We ran r2SCAN on scandium aluminum nitride (ScAl₂N₃) [P3m1] (remark: the magnetic order is undecided) and found that its maximum on-site magnetic moment is 0.28 Bohr magnetons, its magnetic polarization J is 0.02 T, its modulus of the electron spin polarization P(E_F) is 76 % and its energy by which FM order is favored over the best competing order is 0.0 meV per magnetic atom.

When the (111) surface of Cr4Tc2NiAl2B6 [Cmmm] (no spin) is calculated with PBEsol, the workfunction is 4.95 eV.

We ran r2SCAN+rVV10 on cobalt gallium vanadium telluride (CoGa₂VTe₆) [P-3m1] and found that its cell volume per atom is 27.1 A^3/atom.

We ran DD-RSH-CAM with spin-orbit coupling on YAlO3 [Pnma] and found that its offset of the lowest direct gap above the band gap calculated with DD-RSH-CAM is 0.00 eV.